Simulation summary

Compound, Space group, System, Theory, Result
tantalum(IV) sulfide, Fmm2, lattice fixed to that of TaSe2, r2SCAN+D3(BJ)-ATM, "near-Fermi-level density of states (DOS, window half-width ≈ 0.2 eV) 0.876 states/eV per atom; average band velocity magnitude at EF 2.229 10⁵ m/s"
C2H7N3Se2, P-1, -, rVV10, volume per atom 10.7 Å³/atom
InSc3, Pm-3m, -, HSEsol, bulk modulus B0 69 GPa
Al2Pt3Co, P4mm, -, GGA-PBEsol, "near-Fermi-level density of states (DOS, window half-width ≈ 0.2 eV) 0.699 states/eV per atom"
TiAgScSe4, Imma, lattice fixed to that of ScAgZrSe4, HSE06 hybrid DFT, calculated direct band gap 0.652 eV
copper, Im-3m, -, optB88-vdW, "near-Fermi-level density of states (DOS, window half-width ≈ 0.2 eV) 0.301 states/eV per atom; average band velocity magnitude at EF 11.28 10⁵ m/s; energy relative to fcc 29.20 meV/atom"
Ni3ScZr2, Immm, -, RPA@r2SCAN, ΔHf -0.40 eV per atom
Mg6SeS2Te3, P31m, "(0001) biaxial strain, ε = -0.5%", r2SCAN meta-GGA, calculated direct band gap 2.191 eV